First-principles data

* Ga-Zn-O in the amorphous phase (Ga:Zn at. ratio 1:1), O atom (bonded to 2 Ga and 1 Zn; 2.88 Å from the defect) at an O vacancy holding one H (charge -1; as H on metal; the missing O was bonded to 2 Ga and 1 Zn; nearest metals Ga at 1.2 Å, Ga at 1.8 Å, Zn at 2.1 Å, Ga at 3.4 Å and Ga at 3.7 Å): r2SCAN (remark: such values missed their lab check; a learned potential made the glass; metals trap two of the electrons) oxygen-17 quadrupolar coupling C_Q 4.84 MHz, quadrupole asymmetry parameter η 0.57
* In-Zn-O in the amorphous phase (In:Zn at. ratio 5:1), O atom (bonded to 3 In and 1 Zn; 3.71 Å from the defect) at interstitial H (charge -1; as H on metal; nearest metals In at 1.9 Å, In at 2.0 Å, In at 2.8 Å, Zn at 3.0 Å and In at 3.2 Å): r2SCAN (remark: such values missed their lab check; a learned potential made the glass; usually not the lowest form at this charge; includes a lasting rearrangement of the glass) oxygen-17 quadrupolar coupling C_Q 1.98 MHz, quadrupole asymmetry parameter η 0.72
* non-crystalline In–Ga–Zn oxide with [In]:[Ga]:[Zn] = 3:2:1, O atom (bonded to 4 In at 2.10 to 2.32 Å), defect-free, melt-quenched sample 6: HSE06 on r2SCAN geometries (remark: such values missed their lab check; a learned potential made the glass) oxygen-17 quadrupolar coupling C_Q 1.47 MHz
* In-Ga-O in the amorphous phase (In:Ga at. ratio 1:2), O atom (bonded to 2 In and 2 Ga; 2.90 Å from the defect) at interstitial H (charge -1; as H on metal; nearest metals Ga at 1.7 Å, In at 1.9 Å, Ga at 3.1 Å, Ga at 3.2 Å and In at 3.2 Å): r2SCAN (remark: such values missed their lab check; a learned potential made the glass; usually not the lowest form at this charge; includes a lasting rearrangement of the glass) oxygen-17 quadrupolar coupling C_Q -2.80 MHz, quadrupole asymmetry parameter η 0.78
* non-crystalline In–Ga–Zn oxide with [In]:[Ga]:[Zn] = 2:1:3, O atom (bonded to 2 In and 1 Zn; 3.96 Å from the defect) at an O vacancy holding one H (charge -1; as H on metal; the missing O was bonded to 2 In and 2 Zn; nearest metals Zn at 1.8 Å, Zn at 1.9 Å, In at 2.4 Å, In at 3.1 Å and Zn at 3.5 Å): LAK on r2SCAN geometries (remark: such values missed their lab check; a learned potential made the glass; the structure isn't a minimum in HSE06; it may ionize in a larger cell; metals trap two of the electrons, and in HSE06 such forms are almost never as stable as charge +1) oxygen-17 quadrupolar coupling C_Q 3.99 MHz
* In-Ga-O in the amorphous phase (In:Ga at. ratio 1:5), O atom (bonded to 1 In and 2 Ga; 3.89 Å from the defect) at interstitial H (charge +1; as a hydroxyl; nearest metals Ga at 2.4 Å, In at 2.6 Å, Ga at 2.7 Å, Ga at 2.9 Å and Ga at 3.0 Å): r2SCAN (remark: such values missed their lab check; a learned potential made the glass) oxygen-17 quadrupolar coupling C_Q 5.81 MHz, quadrupole asymmetry parameter η 0.36
* Ga-Zn-O in the amorphous phase (Ga:Zn at. ratio 2:1), O atom (bonded to 1 Ga and 2 Zn at 1.81 to 2.01 Å), defect-free, melt-quenched sample 4: r2SCAN (remark: such values missed their lab check; a learned potential made the glass) oxygen-17 quadrupolar coupling C_Q 5.44 MHz, quadrupole asymmetry parameter η 0.31
* non-crystalline In–Ga–Zn oxide with [In]:[Ga]:[Zn] = 3:1:1, O atom (bonded to 1 In, 1 Ga and 1 Zn; 3.85 Å from the defect) at an O vacancy (charge 0; the missing O was bonded to 4 In; nearest metals In at 1.8 Å, In at 1.9 Å, In at 2.3 Å, In at 2.8 Å and Zn at 3.8 Å): HSE06 on r2SCAN geometries (remark: such values missed their lab check; a learned potential made the glass; the structure isn't a minimum in HSE06; includes a lasting rearrangement of the glass) oxygen-17 quadrupolar coupling C_Q 5.57 MHz
* amorphous In-Ga-Zn oxide (In:Ga:Zn = 2:1:2), O atom (bonded to 3 In; 3.52 Å from the defect) at an O vacancy (charge 0; the missing O was bonded to 2 In and 1 Ga; nearest metals In at 1.5 Å, In at 2.0 Å, Ga at 2.1 Å, Ga at 3.2 Å and Zn at 3.4 Å): r2SCAN (remark: such values missed their lab check; a learned potential made the glass) oxygen-17 quadrupolar coupling C_Q 4.36 MHz, quadrupole asymmetry parameter η 0.24
* In-Ga-O in the amorphous phase (In:Ga at. ratio 2:1), O atom (bonded to 3 In and 1 Ga at 2.10 to 2.29 Å), defect-free, melt-quenched sample 5: r2SCAN (remark: such values missed their lab check; a learned potential made the glass; the sign means little, as η is near 1) oxygen-17 quadrupolar coupling C_Q -1.93 MHz, quadrupole asymmetry parameter η 0.94
* non-crystalline In–Ga–Zn oxide with [In]:[Ga]:[Zn] = 1:1:2, O atom (bonded to 2 In and 1 Zn; 3.20 Å from the defect) at an O vacancy with one H 2.4 Å away (charge -1; as H on metal; the missing O was bonded to 1 In, 1 Ga and 2 Zn; the metals nearest to the vacant site are Zn at 1.5 Å, Zn at 1.6 Å, In at 2.0 Å, Ga at 3.0 Å and Ga at 3.6 Å): r2SCAN (remark: such values missed their lab check; a learned potential made the glass; it may ionize in a larger cell; metals trap two of the electrons, and in HSE06 such forms are almost never as stable as charge +1; includes a lasting rearrangement of the glass) oxygen-17 quadrupolar coupling C_Q 6.52 MHz, quadrupole asymmetry parameter η 0.30
* In-Zn-O in the amorphous phase (In:Zn at. ratio 1:3), O atom (bonded to 1 In and 3 Zn; 3.84 Å from the defect) (the higher in coupling of 2 such) at an O vacancy (charge +2; the missing O was bonded to 4 Zn; nearest metals Zn at 2.2 Å, Zn at 2.4 Å, Zn at 2.5 Å, Zn at 2.8 Å and Zn at 3.5 Å): r2SCAN (remark: such values missed their lab check; a learned potential made the glass; the sign means little, as η is near 1) oxygen-17 quadrupolar coupling C_Q -2.36 MHz, quadrupole asymmetry parameter η 0.94